Relaxed structures from a DFT study of an adlayer of atomic O on Al-terminated NiAl(100)

They can include metastable forms and reference structures, such as a clean host or a free molecule. Learned potentials proposed many of the starting structures, and made any amorphous part.

A slab (Al48Ni36O9), relaxed in rev-vdW-DF2 with the first 48 atoms held:
93
Lattice="10.3862 0 0 -3.9947 9.5872 0 0 0 22.5" pbc="T T F"
Al 1.997 0.4 6
Al 5.992 1.198 6
Al -0.399 1.997 6
Al 3.595 2.796 6
Al 7.59 3.595 6
Al 1.198 4.394 6
Al 5.193 5.193 6
Al -1.198 5.992 6
Al 2.796 6.791 6
Al 6.791 7.59 6
Al 0.399 8.389 6
Al 4.394 9.188 6
Ni 0 0 7.44
Ni 3.995 0.799 7.44
Ni 7.989 1.598 7.44
Ni 1.598 2.397 7.44
Ni 5.593 3.196 7.44
Ni -0.799 3.995 7.44
Ni 3.196 4.794 7.44
Ni 7.19 5.593 7.44
Ni 0.799 6.392 7.44
Ni 4.794 7.19 7.44
Ni -1.598 7.989 7.44
Ni 2.397 8.788 7.44
Al 1.997 0.4 8.881
Al 5.992 1.198 8.881
Al -0.399 1.997 8.881
Al 3.595 2.796 8.881
Al 7.59 3.595 8.881
Al 1.198 4.394 8.881
Al 5.193 5.193 8.881
Al -1.198 5.992 8.881
Al 2.796 6.791 8.881
Al 6.791 7.59 8.881
Al 0.399 8.389 8.881
Al 4.394 9.188 8.881
Ni 0 0 10.321
Ni 3.995 0.799 10.321
Ni 7.989 1.598 10.321
Ni 1.598 2.397 10.321
Ni 5.593 3.196 10.321
Ni -0.799 3.995 10.321
Ni 3.196 4.794 10.321
Ni 7.19 5.593 10.321
Ni 0.799 6.392 10.321
Ni 4.794 7.19 10.321
Ni -1.598 7.989 10.321
Ni 2.397 8.788 10.321
Al -0.397 1.991 11.739
Al 1.158 4.422 11.701
Al 2.804 6.79 11.739
Al 4.435 9.161 11.712
Al 2.058 0.43 11.766
Al 3.65 2.76 11.81
Al 7.525 3.571 11.836
Al 5.188 5.125 11.765
Al 6.866 7.54 11.8
Al 0.397 8.459 11.835
Al 5.927 1.242 11.893
Al -1.272 6.04 11.902
Ni 8.064 1.499 13.024
Ni 1.569 2.474 13.007
Ni -0.792 3.979 13.044
Ni 3.114 4.791 13.007
Ni 0.816 6.393 13.045
Ni 2.517 8.756 13.024
Ni 4.859 7.162 13.053
Ni -3.944 9.539 13.053
Ni 7.01 5.43 13.345
Ni -1.515 8.217 13.345
Ni 3.928 0.92 13.757
Ni 5.456 3.21 13.758
Al 1.672 0.706 14.639
Al 4.786 5.375 14.64
Al 3.201 3.059 14.72
Al 6.202 1.059 14.818
Al 7.76 3.423 14.768
Al 6.549 7.752 14.769
Al 0.624 8.299 14.768
Al -1.147 5.959 15.045
Al 9.259 0.74 15.164
Al 0.36 3.221 15.169
Al 1.959 5.62 15.169
Al 3.676 7.948 15.164
O 7.763 1.737 15.608
O -2.533 6.892 15.578
O 2.181 8.945 15.611
O -1.151 4.197 15.655
O 0.477 6.639 15.655
O 0.357 1.53 15.799
O 1.877 3.942 15.819
O 3.519 6.274 15.798
O 5.197 8.652 15.82

A slab (Al48Ni36O9), relaxed in rev-vdW-DF2 with the first 48 atoms held:
93
Lattice="10.3862 0 0 -3.9947 9.5872 0 0 0 22.5" pbc="T T F"
Al 1.997 0.4 6
Al 5.992 1.198 6
Al -0.399 1.997 6
Al 3.595 2.796 6
Al 7.59 3.595 6
Al 1.198 4.394 6
Al 5.193 5.193 6
Al -1.198 5.992 6
Al 2.796 6.791 6
Al 6.791 7.59 6
Al 0.399 8.389 6
Al 4.394 9.188 6
Ni 0 0 7.44
Ni 3.995 0.799 7.44
Ni 7.989 1.598 7.44
Ni 1.598 2.397 7.44
Ni 5.593 3.196 7.44
Ni -0.799 3.995 7.44
Ni 3.196 4.794 7.44
Ni 7.19 5.593 7.44
Ni 0.799 6.392 7.44
Ni 4.794 7.19 7.44
Ni -1.598 7.989 7.44
Ni 2.397 8.788 7.44
Al 1.997 0.4 8.881
Al 5.992 1.198 8.881
Al -0.399 1.997 8.881
Al 3.595 2.796 8.881
Al 7.59 3.595 8.881
Al 1.198 4.394 8.881
Al 5.193 5.193 8.881
Al -1.198 5.992 8.881
Al 2.796 6.791 8.881
Al 6.791 7.59 8.881
Al 0.399 8.389 8.881
Al 4.394 9.188 8.881
Ni 0 0 10.321
Ni 3.995 0.799 10.321
Ni 7.989 1.598 10.321
Ni 1.598 2.397 10.321
Ni 5.593 3.196 10.321
Ni -0.799 3.995 10.321
Ni 3.196 4.794 10.321
Ni 7.19 5.593 10.321
Ni 0.799 6.392 10.321
Ni 4.794 7.19 10.321
Ni -1.598 7.989 10.321
Ni 2.397 8.788 10.321
Al -0.379 2.003 11.739
Al 1.212 4.393 11.703
Al 2.803 6.778 11.703
Al 4.397 9.167 11.738
Al 2.038 0.378 11.816
Al 5.934 1.18 11.829
Al 3.65 2.757 11.813
Al 7.584 3.656 11.829
Al 5.25 5.158 11.813
Al 6.827 7.561 11.816
Al -1.269 6.055 11.878
Al 0.314 8.429 11.877
Ni 10.361 0.016 13.03
Ni 8.023 1.575 13.016
Ni -0.698 3.992 13.021
Ni 3.179 4.805 13.018
Ni 0.853 6.356 13.02
Ni 2.438 8.696 13.021
Ni 1.63 2.444 13.062
Ni 4.763 7.143 13.062
Ni 5.668 3.145 13.269
Ni 3.852 0.878 13.679
Ni 7.063 5.694 13.679
Ni -1.731 8.078 13.688
Al 1.637 0.643 14.703
Al 6.427 7.828 14.704
Al 6.113 1.074 14.761
Al 7.751 3.531 14.762
Al -1.054 5.898 14.797
Al 0.542 8.292 14.797
Al 3.326 3.045 14.857
Al 4.86 5.345 14.857
Al 9.168 0.812 15.146
Al 0.387 3.21 15.169
Al 1.994 5.594 15.164
Al 3.578 7.996 15.169
O 7.646 1.827 15.56
O 4.775 3.741 15.61
O -1.108 4.198 15.619
O 0.493 6.595 15.609
O 2.09 8.995 15.619
O 0.304 1.523 15.798
O 1.885 3.925 15.814
O 3.494 6.338 15.813
O 5.103 8.721 15.799

A slab (Al48Ni36O10), relaxed in rev-vdW-DF2 with the first 48 atoms held:
94
Lattice="10.3862 0 0 -3.9947 9.5872 0 0 0 22.5" pbc="T T F"
Al 1.997 0.4 6
Al 5.992 1.198 6
Al -0.399 1.997 6
Al 3.595 2.796 6
Al 7.59 3.595 6
Al 1.198 4.394 6
Al 5.193 5.193 6
Al -1.198 5.992 6
Al 2.796 6.791 6
Al 6.791 7.59 6
Al 0.399 8.389 6
Al 4.394 9.188 6
Ni 0 0 7.44
Ni 3.995 0.799 7.44
Ni 7.989 1.598 7.44
Ni 1.598 2.397 7.44
Ni 5.593 3.196 7.44
Ni -0.799 3.995 7.44
Ni 3.196 4.794 7.44
Ni 7.19 5.593 7.44
Ni 0.799 6.392 7.44
Ni 4.794 7.19 7.44
Ni -1.598 7.989 7.44
Ni 2.397 8.788 7.44
Al 1.997 0.4 8.881
Al 5.992 1.198 8.881
Al -0.399 1.997 8.881
Al 3.595 2.796 8.881
Al 7.59 3.595 8.881
Al 1.198 4.394 8.881
Al 5.193 5.193 8.881
Al -1.198 5.992 8.881
Al 2.796 6.791 8.881
Al 6.791 7.59 8.881
Al 0.399 8.389 8.881
Al 4.394 9.188 8.881
Ni 0 0 10.321
Ni 3.995 0.799 10.321
Ni 7.989 1.598 10.321
Ni 1.598 2.397 10.321
Ni 5.593 3.196 10.321
Ni -0.799 3.995 10.321
Ni 3.196 4.794 10.321
Ni 7.19 5.593 10.321
Ni 0.799 6.392 10.321
Ni 4.794 7.19 10.321
Ni -1.598 7.989 10.321
Ni 2.397 8.788 10.321
Al 3.592 2.799 11.702
Al 7.591 3.595 11.728
Al 6.787 7.592 11.702
Al 0.401 8.388 11.728
Al 2.019 0.385 11.772
Al 6.058 1.154 11.766
Al -0.417 2.009 11.799
Al 5.215 5.179 11.772
Al -1.132 5.948 11.766
Al 2.778 6.803 11.799
Al 1.141 4.432 11.885
Al 4.337 9.226 11.884
Ni 4.062 0.85 13.043
Ni 1.661 2.372 13.033
Ni 5.572 3.114 13.043
Ni 3.244 4.745 13.032
Ni 7.257 5.643 13.043
Ni 4.856 7.165 13.032
Ni -1.619 7.908 13.043
Ni -3.947 9.539 13.032
Ni 8.001 1.745 13.325
Ni -0.929 3.927 13.326
Ni 0.81 6.539 13.325
Ni 2.267 8.721 13.326
Al 7.195 3.859 14.575
Al 0.004 8.652 14.575
Al -0.207 1.869 14.689
Al 2.989 6.662 14.689
Al 5.717 1.382 14.848
Al -1.474 6.176 14.848
Al 1.165 4.416 15.113
Al 4.361 9.21 15.114
Al 2.784 1.625 15.162
Al 4.365 3.995 15.161
Al 5.98 6.419 15.162
Al -2.826 8.789 15.161
O 10.047 0.226 15.604
O 1.258 2.623 15.606
O 2.857 5.02 15.604
O 4.454 7.416 15.606
O 6.989 0.536 15.735
O -0.201 5.33 15.734
O 4.304 2.324 15.822
O 5.894 4.726 15.764
O -2.886 7.117 15.822
O -1.296 9.519 15.764

A slab (Al48Ni36O10), relaxed in rev-vdW-DF2 with the first 48 atoms held:
94
Lattice="10.3862 0 0 -3.9947 9.5872 0 0 0 22.5" pbc="T T F"
Al 1.997 0.4 6
Al 5.992 1.198 6
Al -0.399 1.997 6
Al 3.595 2.796 6
Al 7.59 3.595 6
Al 1.198 4.394 6
Al 5.193 5.193 6
Al -1.198 5.992 6
Al 2.796 6.791 6
Al 6.791 7.59 6
Al 0.399 8.389 6
Al 4.394 9.188 6
Ni 0 0 7.44
Ni 3.995 0.799 7.44
Ni 7.989 1.598 7.44
Ni 1.598 2.397 7.44
Ni 5.593 3.196 7.44
Ni -0.799 3.995 7.44
Ni 3.196 4.794 7.44
Ni 7.19 5.593 7.44
Ni 0.799 6.392 7.44
Ni 4.794 7.19 7.44
Ni -1.598 7.989 7.44
Ni 2.397 8.788 7.44
Al 1.997 0.4 8.881
Al 5.992 1.198 8.881
Al -0.399 1.997 8.881
Al 3.595 2.796 8.881
Al 7.59 3.595 8.881
Al 1.198 4.394 8.881
Al 5.193 5.193 8.881
Al -1.198 5.992 8.881
Al 2.796 6.791 8.881
Al 6.791 7.59 8.881
Al 0.399 8.389 8.881
Al 4.394 9.188 8.881
Ni 0 0 10.321
Ni 3.995 0.799 10.321
Ni 7.989 1.598 10.321
Ni 1.598 2.397 10.321
Ni 5.593 3.196 10.321
Ni -0.799 3.995 10.321
Ni 3.196 4.794 10.321
Ni 7.19 5.593 10.321
Ni 0.799 6.392 10.321
Ni 4.794 7.19 10.321
Ni -1.598 7.989 10.321
Ni 2.397 8.788 10.321
Al -0.392 1.992 11.689
Al 1.204 4.363 11.735
Al 4.425 9.195 11.735
Al 2.048 0.365 11.823
Al 5.979 1.272 11.827
Al 3.626 2.762 11.824
Al 5.216 5.178 11.822
Al -1.271 5.976 11.827
Al 2.818 6.777 11.753
Al 6.834 7.575 11.824
Al 0.393 8.393 11.777
Al 7.502 3.654 11.878
Ni 8.082 1.596 13.025
Ni -0.761 3.91 13.025
Ni 0.823 6.33 13.01
Ni 2.463 8.79 13.01
Ni 0.021 0.067 13.068
Ni 1.544 2.352 13.068
Ni 3.155 4.757 13.069
Ni 4.812 7.242 13.069
Ni 4.072 0.738 13.268
Ni -1.512 7.941 13.268
Ni 5.414 3.3 13.665
Ni 7.026 5.718 13.665
Al 4.823 5.44 14.72
Al 0.561 8.281 14.709
Al 6.108 1.151 14.773
Al 7.675 3.538 14.797
Al -1.11 5.903 14.773
Al 3.228 2.984 14.863
Al 6.476 7.857 14.863
Al 1.663 0.622 15.215
Al 9.12 0.85 15.186
Al 0.327 3.238 15.186
Al 1.928 5.636 15.156
Al 3.528 8.037 15.156
O 7.623 1.842 15.618
O -1.165 4.239 15.617
O 0.418 6.642 15.594
O 2.019 9.043 15.595
O 3.153 1.423 15.669
O -2.497 8.527 15.669
O 1.84 3.98 15.797
O 3.463 6.346 15.778
O 5.023 8.756 15.797
O 0.198 1.599 15.89

A slab (Al48Ni36O10), relaxed in rev-vdW-DF2 with the first 48 atoms held:
94
Lattice="10.3862 0 0 -3.9947 9.5872 0 0 0 22.5" pbc="T T F"
Al 1.997 0.4 6
Al 5.992 1.198 6
Al -0.399 1.997 6
Al 3.595 2.796 6
Al 7.59 3.595 6
Al 1.198 4.394 6
Al 5.193 5.193 6
Al -1.198 5.992 6
Al 2.796 6.791 6
Al 6.791 7.59 6
Al 0.399 8.389 6
Al 4.394 9.188 6
Ni 0 0 7.44
Ni 3.995 0.799 7.44
Ni 7.989 1.598 7.44
Ni 1.598 2.397 7.44
Ni 5.593 3.196 7.44
Ni -0.799 3.995 7.44
Ni 3.196 4.794 7.44
Ni 7.19 5.593 7.44
Ni 0.799 6.392 7.44
Ni 4.794 7.19 7.44
Ni -1.598 7.989 7.44
Ni 2.397 8.788 7.44
Al 1.997 0.4 8.881
Al 5.992 1.198 8.881
Al -0.399 1.997 8.881
Al 3.595 2.796 8.881
Al 7.59 3.595 8.881
Al 1.198 4.394 8.881
Al 5.193 5.193 8.881
Al -1.198 5.992 8.881
Al 2.796 6.791 8.881
Al 6.791 7.59 8.881
Al 0.399 8.389 8.881
Al 4.394 9.188 8.881
Ni 0 0 10.321
Ni 3.995 0.799 10.321
Ni 7.989 1.598 10.321
Ni 1.598 2.397 10.321
Ni 5.593 3.196 10.321
Ni -0.799 3.995 10.321
Ni 3.196 4.794 10.321
Ni 7.19 5.593 10.321
Ni 0.799 6.392 10.321
Ni 4.794 7.19 10.321
Ni -1.598 7.989 10.321
Ni 2.397 8.788 10.321
Al 2.011 0.385 11.725
Al 3.556 2.815 11.696
Al 6.849 7.568 11.739
Al 6.041 1.165 11.81
Al -0.474 1.999 11.833
Al 7.561 3.537 11.779
Al 5.209 5.17 11.77
Al -1.137 5.96 11.795
Al 2.799 6.809 11.781
Al 0.457 8.419 11.773
Al 4.386 9.246 11.826
Al 1.117 4.426 11.885
Ni 3.949 0.873 13.011
Ni 1.594 2.358 13.03
Ni 3.207 4.755 13.038
Ni 4.887 7.179 13.01
Ni -3.886 9.524 13.016
Ni 5.485 3.128 13.055
Ni 7.257 5.583 13.07
Ni -1.494 7.968 13.104
Ni -0.981 3.904 13.314
Ni 0.88 6.549 13.279
Ni 2.493 8.759 13.291
Ni 7.788 1.671 13.719
Al -0.3 1.885 14.743
Al 7.153 3.799 14.661
Al 2.977 6.674 14.7
Al -1.482 6.191 14.816
Al 0.046 8.751 14.799
Al 4.541 9.119 14.764
Al 5.594 1.386 14.899
Al 1.151 4.447 15.1
Al 6.003 6.392 15.149
Al 2.689 1.678 15.177
Al 4.289 4.054 15.186
Al -2.807 8.778 15.168
O 4.481 7.413 15.545
O 10.077 0.191 15.571
O 1.169 2.666 15.624
O 1.491 9.348 15.608
O 2.811 5.079 15.667
O -0.22 5.355 15.702
O 2.626 0.005 15.812
O 4.201 2.395 15.824
O 5.856 4.717 15.781
O -2.878 7.104 15.819

A slab (Al48Ni36O12), relaxed in rev-vdW-DF2 with the first 48 atoms held:
96
Lattice="10.3862 0 0 -3.9947 9.5872 0 0 0 22.5" pbc="T T F"
Al 1.997 0.4 6
Al 5.992 1.198 6
Al -0.399 1.997 6
Al 3.595 2.796 6
Al 7.59 3.595 6
Al 1.198 4.394 6
Al 5.193 5.193 6
Al -1.198 5.992 6
Al 2.796 6.791 6
Al 6.791 7.59 6
Al 0.399 8.389 6
Al 4.394 9.188 6
Ni 0 0 7.44
Ni 3.995 0.799 7.44
Ni 7.989 1.598 7.44
Ni 1.598 2.397 7.44
Ni 5.593 3.196 7.44
Ni -0.799 3.995 7.44
Ni 3.196 4.794 7.44
Ni 7.19 5.593 7.44
Ni 0.799 6.392 7.44
Ni 4.794 7.19 7.44
Ni -1.598 7.989 7.44
Ni 2.397 8.788 7.44
Al 1.997 0.4 8.881
Al 5.992 1.198 8.881
Al -0.399 1.997 8.881
Al 3.595 2.796 8.881
Al 7.59 3.595 8.881
Al 1.198 4.394 8.881
Al 5.193 5.193 8.881
Al -1.198 5.992 8.881
Al 2.796 6.791 8.881
Al 6.791 7.59 8.881
Al 0.399 8.389 8.881
Al 4.394 9.188 8.881
Ni 0 0 10.321
Ni 3.995 0.799 10.321
Ni 7.989 1.598 10.321
Ni 1.598 2.397 10.321
Ni 5.593 3.196 10.321
Ni -0.799 3.995 10.321
Ni 3.196 4.794 10.321
Ni 7.19 5.593 10.321
Ni 0.799 6.392 10.321
Ni 4.794 7.19 10.321
Ni -1.598 7.989 10.321
Ni 2.397 8.788 10.321
Al 0.396 8.383 11.746
Al 2.005 0.389 11.784
Al 6.011 1.227 11.755
Al -0.401 1.996 11.777
Al 3.596 2.826 11.781
Al 7.594 3.601 11.787
Al 1.2 4.421 11.802
Al 5.193 5.191 11.777
Al -1.191 6.003 11.809
Al 2.784 6.794 11.784
Al 6.816 7.602 11.802
Al 4.421 9.2 11.781
Ni 4.05 0.834 13.038
Ni 2.408 8.852 13.038
Ni 0.035 0.031 13.132
Ni 8.003 1.615 13.116
Ni 1.61 2.427 13.061
Ni 5.603 3.215 13.116
Ni -0.777 4.014 13.092
Ni 3.211 4.838 13.133
Ni 7.2 5.621 13.092
Ni 4.817 7.214 13.061
Ni 0.804 6.452 13.182
Ni -1.544 8.017 13.182
Al 0.441 8.452 14.707
Al 1.846 0.085 15.039
Al -0.563 1.667 15
Al 7.386 3.29 15.019
Al 4.951 4.915 15
Al 2.564 6.531 15.039
Al 7.106 0.245 15.184
Al 4.683 1.86 15.185
Al 2.239 3.386 15.197
Al 5.46 8.162 15.197
Al -0.212 4.897 15.344
Al -2.589 6.481 15.343
O 3.645 0.309 15.605
O 1.213 1.767 15.625
O -1.228 3.279 15.638
O 6.695 4.921 15.638
O 4.361 6.593 15.626
O 2.079 8.277 15.605
O 8.804 0.163 15.804
O 6.391 1.797 15.812
O 3.955 3.396 15.804
O 1.549 4.946 15.813
O -3.221 8.126 15.813
O -1.06 6.2 16.076

A slab (Al48Ni36O12), relaxed in rev-vdW-DF2 with the first 48 atoms held:
96
Lattice="10.3862 0 0 -3.9947 9.5872 0 0 0 22.5" pbc="T T F"
Al 1.997 0.4 6
Al 5.992 1.198 6
Al -0.399 1.997 6
Al 3.595 2.796 6
Al 7.59 3.595 6
Al 1.198 4.394 6
Al 5.193 5.193 6
Al -1.198 5.992 6
Al 2.796 6.791 6
Al 6.791 7.59 6
Al 0.399 8.389 6
Al 4.394 9.188 6
Ni 0 0 7.44
Ni 3.995 0.799 7.44
Ni 7.989 1.598 7.44
Ni 1.598 2.397 7.44
Ni 5.593 3.196 7.44
Ni -0.799 3.995 7.44
Ni 3.196 4.794 7.44
Ni 7.19 5.593 7.44
Ni 0.799 6.392 7.44
Ni 4.794 7.19 7.44
Ni -1.598 7.989 7.44
Ni 2.397 8.788 7.44
Al 1.997 0.4 8.881
Al 5.992 1.198 8.881
Al -0.399 1.997 8.881
Al 3.595 2.796 8.881
Al 7.59 3.595 8.881
Al 1.198 4.394 8.881
Al 5.193 5.193 8.881
Al -1.198 5.992 8.881
Al 2.796 6.791 8.881
Al 6.791 7.59 8.881
Al 0.399 8.389 8.881
Al 4.394 9.188 8.881
Ni 0 0 10.321
Ni 3.995 0.799 10.321
Ni 7.989 1.598 10.321
Ni 1.598 2.397 10.321
Ni 5.593 3.196 10.321
Ni -0.799 3.995 10.321
Ni 3.196 4.794 10.321
Ni 7.19 5.593 10.321
Ni 0.799 6.392 10.321
Ni 4.794 7.19 10.321
Ni -1.598 7.989 10.321
Ni 2.397 8.788 10.321
Al 1.999 0.402 11.766
Al 6.003 1.215 11.798
Al -0.398 1.999 11.765
Al 3.607 2.813 11.797
Al 7.591 3.596 11.765
Al 1.21 4.411 11.796
Al 5.194 5.194 11.765
Al -1.187 6.009 11.796
Al 2.798 6.793 11.766
Al 6.802 7.607 11.796
Al 0.401 8.391 11.766
Al 4.405 9.205 11.797
Ni 0.032 0.047 13.13
Ni 4.01 0.822 13.071
Ni 8.022 1.646 13.132
Ni 1.612 2.421 13.07
Ni 5.624 3.244 13.132
Ni -0.784 4.017 13.069
Ni 3.227 4.841 13.13
Ni 7.205 5.615 13.069
Ni 0.831 6.438 13.129
Ni 4.81 7.213 13.07
Ni -1.568 8.037 13.129
Ni 2.412 8.811 13.071
Al 1.83 0.147 14.993
Al -0.568 1.745 14.994
Al 7.421 3.343 14.995
Al 5.024 4.94 14.994
Al 2.628 6.539 14.992
Al 0.234 8.141 14.984
Al 7.067 0.216 15.199
Al 4.671 1.813 15.199
Al 2.273 3.409 15.198
Al -0.124 5.007 15.199
Al -2.521 6.605 15.199
Al 5.468 8.203 15.198
O 3.61 0.221 15.621
O 1.211 1.816 15.625
O -1.185 3.415 15.626
O 6.804 5.013 15.626
O 4.406 6.61 15.625
O 2.012 8.211 15.621
O 8.78 0.185 15.804
O 6.383 1.785 15.806
O 3.985 3.382 15.804
O 1.589 4.978 15.803
O -0.809 6.575 15.801
O -3.206 8.175 15.803

A slab (Al48Ni36O12), relaxed in rev-vdW-DF2 with the first 48 atoms held:
96
Lattice="10.3862 0 0 -3.9947 9.5872 0 0 0 22.5" pbc="T T F"
Al 1.997 0.4 6
Al 5.992 1.198 6
Al -0.399 1.997 6
Al 3.595 2.796 6
Al 7.59 3.595 6
Al 1.198 4.394 6
Al 5.193 5.193 6
Al -1.198 5.992 6
Al 2.796 6.791 6
Al 6.791 7.59 6
Al 0.399 8.389 6
Al 4.394 9.188 6
Ni 0 0 7.44
Ni 3.995 0.799 7.44
Ni 7.989 1.598 7.44
Ni 1.598 2.397 7.44
Ni 5.593 3.196 7.44
Ni -0.799 3.995 7.44
Ni 3.196 4.794 7.44
Ni 7.19 5.593 7.44
Ni 0.799 6.392 7.44
Ni 4.794 7.19 7.44
Ni -1.598 7.989 7.44
Ni 2.397 8.788 7.44
Al 1.997 0.4 8.881
Al 5.992 1.198 8.881
Al -0.399 1.997 8.881
Al 3.595 2.796 8.881
Al 7.59 3.595 8.881
Al 1.198 4.394 8.881
Al 5.193 5.193 8.881
Al -1.198 5.992 8.881
Al 2.796 6.791 8.881
Al 6.791 7.59 8.881
Al 0.399 8.389 8.881
Al 4.394 9.188 8.881
Ni 0 0 10.321
Ni 3.995 0.799 10.321
Ni 7.989 1.598 10.321
Ni 1.598 2.397 10.321
Ni 5.593 3.196 10.321
Ni -0.799 3.995 10.321
Ni 3.196 4.794 10.321
Ni 7.19 5.593 10.321
Ni 0.799 6.392 10.321
Ni 4.794 7.19 10.321
Ni -1.598 7.989 10.321
Ni 2.397 8.788 10.321
Al 1.998 0.402 11.767
Al 6.003 1.216 11.796
Al -0.397 1.999 11.768
Al 3.606 2.813 11.795
Al 7.591 3.597 11.766
Al 1.21 4.412 11.794
Al 5.194 5.194 11.767
Al -1.188 6.01 11.794
Al 2.797 6.793 11.767
Al 6.803 7.606 11.795
Al 0.401 8.39 11.766
Al 4.406 9.205 11.794
Ni 0.03 0.044 13.13
Ni 4.01 0.823 13.069
Ni 8.02 1.643 13.13
Ni 1.614 2.423 13.068
Ni 5.623 3.242 13.131
Ni -0.783 4.019 13.068
Ni 3.227 4.84 13.13
Ni 7.206 5.617 13.068
Ni 0.829 6.436 13.13
Ni 4.811 7.214 13.068
Ni -1.567 8.036 13.131
Ni 2.414 8.813 13.069
Al 1.829 0.145 14.992
Al -0.568 1.744 14.99
Al 7.422 3.341 14.99
Al 5.025 4.94 14.991
Al 2.629 6.539 14.99
Al 0.232 8.136 14.991
Al 7.066 0.213 15.201
Al 4.67 1.809 15.203
Al 2.273 3.407 15.202
Al -0.124 5.004 15.2
Al -2.522 6.602 15.203
Al 5.468 8.201 15.202
O 3.609 0.218 15.624
O 1.21 1.815 15.624
O -1.186 3.414 15.625
O 6.804 5.011 15.625
O 4.407 6.61 15.624
O 2.01 8.208 15.622
O 8.778 0.184 15.804
O 6.381 1.781 15.805
O 3.984 3.379 15.805
O 1.588 4.976 15.805
O -0.809 6.574 15.803
O -3.207 8.172 15.803
